[ωB97X-D3(BJ)] gaseous CoBr(CO)3⁺, doublet, cation of: bromotricarbonylcobalt (remark: a ground state's spin is unsure): maximum C–Co–C valence angle = 167 degrees